Compound; Space group; Functional; Volume [Å³/atom]
Sr₂Gd₅As₃Te₄; I4/mmm; r2SCAN meta-GGA; 30
La₂MgSiN₄; P3₁21; r2SCAN+rVV10; 15